First-principles data

rhombohedral ScIr2Ga4 (R-3m)
functional: DFT (PBEsol)
DOS within ~0.4 eV of EF: 0.438 states/eV per atom

tetragonal Y2ZrInC (P4/mmm)
functional: r2SCAN meta-GGA
DOS within ~0.4 eV of EF: 0.414 states/eV per atom

tetragonal CaMg14Hf (P4/mmm)
functional: HISS
DOS within ~0.4 eV of EF: 0.449 states/eV per atom

monoclinic MgCr5Te3Se5 (Cm)
functional: DFT (PBEsol)
remark: doubtful: the average over energy may be far from the value at the Fermi level itself, and can even change the other way
DOS within ~0.4 eV of EF: 0.247 states/eV per atom